{"formula": "SmN", "sg": "Fm-3m, #225", "xc": "r²SCAN", "Bader partial charge averaged over Sm sites [e]": 1.85, "Bader partial charge averaged over N sites [e]": -1.85}
{"formula": "SmCo3B2", "sg": "P6/mmm, #191", "xc": "r²SCAN", "Bader partial charge averaged over Sm sites [e]": 1.42, "Bader partial charge averaged over Co sites [e]": -0.14, "Bader partial charge averaged over B sites [e]": -0.50}
{"formula": "C9H6N6", "sg": "P-1, #2", "xc": "r²SCAN+rVV10", "Bader partial charge averaged over C sites [e]": 0.78, "Bader partial charge averaged over H sites [e]": 0.14, "Bader partial charge averaged over N sites [e]": -1.31}
{"formula": "CaPbTi2O6", "sg": "Amm2, #38", "xc": "r²SCAN", "Bader partial charge averaged over Ca sites [e]": 1.63, "Bader partial charge averaged over Pb sites [e]": 1.40, "Bader partial charge averaged over Ti sites [e]": 2.28, "Bader partial charge averaged over O sites [e]": -1.27}
{"formula": "CoAuZn5", "sg": "P4/mmm, #123", "xc": "r²SCAN", "Bader partial charge averaged over Co sites [e]": -0.18, "Bader partial charge averaged over Au sites [e]": -0.72, "Bader partial charge averaged over Zn sites [e]": 0.18}
{"formula": "Ba3LaBi2O9", "sg": "P-3m1", "xc": "r²SCAN", "Bader partial charge averaged over Ba sites [e]": 1.61, "Bader partial charge averaged over La sites [e]": 2.10, "Bader partial charge averaged over Bi sites [e]": 2.38, "Bader partial charge averaged over O sites [e]": -1.30}
{"formula": "ScTaFeRu", "sg": "P4mm, #99", "xc": "r²SCAN", "Bader partial charge averaged over Sc sites [e]": 1.47, "Bader partial charge averaged over Ta sites [e]": 1.07, "Bader partial charge averaged over Fe sites [e]": -1.07, "Bader partial charge averaged over Ru sites [e]": -1.48}
{"formula": "BeSnP2", "sg": "I-42d, #122", "xc": "r²SCAN", "Bader partial charge averaged over Be sites [e]": 1.60, "Bader partial charge averaged over Sn sites [e]": 1.01, "Bader partial charge averaged over P sites [e]": -1.31}
{"formula": "YMn6Al6", "sg": "Imm2, #44", "xc": "r²SCAN", "Bader partial charge averaged over Y sites [e]": 1.59, "Bader partial charge averaged over Mn sites [e]": -0.58, "Bader partial charge averaged over Al sites [e]": 0.32}
{"formula": "La2Cu2Zn15", "sg": "R-3m, #166", "xc": "r²SCAN", "Bader partial charge averaged over La sites [e]": 1.40, "Bader partial charge averaged over Cu sites [e]": -0.22, "Bader partial charge averaged over Zn sites [e]": -0.16}
{"formula": "ScZnAl", "sg": "P-6m2", "xc": "r²SCAN", "Bader partial charge averaged over Sc sites [e]": 1.43, "Bader partial charge averaged over Zn sites [e]": -1.64, "Bader partial charge averaged over Al sites [e]": 0.21}
{"formula": "Ba6BiP2Br3", "sg": "C2/m, #12", "xc": "r²SCAN+rVV10", "Bader partial charge averaged over Ba sites [e]": 1.36, "Bader partial charge averaged over Bi sites [e]": -1.76, "Bader partial charge averaged over P sites [e]": -1.91, "Bader partial charge averaged over Br sites [e]": -0.86}
{"formula": "Fr2AgMoCl6", "sg": "Fm-3m, #225", "xc": "r²SCAN+U+rVV10", "Bader partial charge averaged over Fr sites [e]": 0.89, "Bader partial charge averaged over Ag sites [e]": 0.68, "Bader partial charge averaged over Mo sites [e]": 1.73, "Bader partial charge averaged over Cl sites [e]": -0.70}
{"formula": "YAg5Se4", "sg": "Immm", "xc": "r²SCAN", "Bader partial charge averaged over Ag sites [e]": 0.33, "Bader partial charge averaged over Y sites [e]": 1.98, "Bader partial charge averaged over Se sites [e]": -0.91}
{"formula": "La3Y3Si4", "sg": "Amm2, #38", "xc": "r²SCAN", "Bader partial charge averaged over La sites [e]": 0.76, "Bader partial charge averaged over Y sites [e]": 1.46, "Bader partial charge averaged over Si sites [e]": -1.66}
{"formula": "LaSe2", "sg": "P4/nmm, #129", "xc": "r²SCAN+rVV10", "Bader partial charge averaged over La sites [e]": 1.83, "Bader partial charge averaged over Se sites [e]": -0.91}
{"formula": "Cs(O2)4", "sg": "C2/m, #12", "xc": "r²SCAN", "Bader partial charge averaged over Cs sites [e]": 0.95, "Bader partial charge averaged over O sites [e]": -0.12}
{"formula": "Sr2BiGeS5", "sg": "Cmc21, #36", "xc": "r²SCAN+rVV10", "Bader partial charge averaged over Sr sites [e]": 1.56, "Bader partial charge averaged over Bi sites [e]": 1.32, "Bader partial charge averaged over Ge sites [e]": 1.06, "Bader partial charge averaged over S sites [e]": -1.10}
{"formula": "Sr7H12Cl2", "sg": "P-6", "xc": "r²SCAN", "Bader partial charge averaged over Sr sites [e]": 1.51, "Bader partial charge averaged over H sites [e]": -0.74, "Bader partial charge averaged over Cl sites [e]": -0.85}
{"formula": "C14H12ClN3OS", "sg": "P-1, #2", "xc": "r²SCAN+rVV10", "Bader partial charge averaged over C sites [e]": 0.26, "Bader partial charge averaged over H sites [e]": 0.15, "Bader partial charge averaged over O sites [e]": -1.20, "Bader partial charge averaged over N sites [e]": -1.33, "Bader partial charge averaged over S sites [e]": 0.02, "Bader partial charge averaged over Cl sites [e]": -0.25}
{"formula": "AgBi5Nb4O18", "sg": "Cm", "xc": "r²SCAN", "Bader partial charge averaged over Ag sites [e]": 0.72, "Bader partial charge averaged over Bi sites [e]": 1.99, "Bader partial charge averaged over Nb sites [e]": 2.85, "Bader partial charge averaged over O sites [e]": -1.23}
{"formula": "Ba3RhAu", "sg": "P21/m, #11", "xc": "r²SCAN", "Bader partial charge averaged over Ba sites [e]": 0.96, "Bader partial charge averaged over Rh sites [e]": -1.25, "Bader partial charge averaged over Au sites [e]": -1.65}
{"formula": "KAlGeSe3", "sg": "P21/m", "xc": "r²SCAN+rVV10", "Bader partial charge averaged over K sites [e]": 0.81, "Bader partial charge averaged over Al sites [e]": 2.23, "Bader partial charge averaged over Ge sites [e]": 0.56, "Bader partial charge averaged over Se sites [e]": -1.20}
{"formula": "RaCrF6", "sg": "C2/m", "xc": "r²SCAN+U", "Bader partial charge averaged over Ra sites [e]": 1.82, "Bader partial charge averaged over Cr sites [e]": 2.33, "Bader partial charge averaged over F sites [e]": -0.69}